Q: What does PET-MAD-S 1.6 (machine-learned potential) give for K2TlIn (F-43m) (-0.8% uniaxial strain along [110])?
A: The E(ε) − E(0) is 0.125 meV/atom and the axial stress under uniaxial loading (tensile positive) is -0.165 GPa.

Task: estimate the GW (G0W0@PBE) result for LiNiO6I (P312).
Answer: calculated minimum direct band gap 2.480 eV

Task: estimate the DFT (PBEsol) result for CrFeB8 (P2/m) (biaxial ε_∥ = +1.2%, (001) plane).
Answer: unit-cell edge length a 4.637 angstrom, lattice parameter b 2.958 angstrom, lattice constant c 5.337 angstrom, theoretical density 4.407 g/cm^3, average nearest-neighbor distance ⟨d_NN⟩ 1.774 angstrom and smallest first-neighbour distance of boron 1.702 angstrom

Task: estimate the DFT (PBEsol) result for a sheet of GeSe.
Answer: calculated minimum direct band gap 1.097 eV

Q: What does r2SCAN meta-GGA give for B2 DyAl?
A: The net spin moment is 2.42 μB per atom.

Q: What does r2SCAN meta-GGA give for Ni (starting from orthorhombic Fmmm)?
A: The bulk modulus B is 226 GPa.
As measured, Ni (Fm-3m) has a bulk modulus of 176 GPa (fcc, commercial purity).

Q: What does PW91 give for B2 NiMn (Pm-3m)?
A: The DOS near E_F (about ±0.2 eV) is 0.765 states/eV per atom, the ⟨v_F⟩ is 3.475 10⁵ m/s, the spin polarization near the Fermi level is -64.98 % and the largest single-site spin moment (m_max) is 3.373 μB.

Task: estimate the HSE06 hybrid DFT result for Pb2TiVS6 (Pmm2) (+1.6% equibiaxial strain in (001), other strain components zero).
Answer: net spin moment 0.10 μB per atom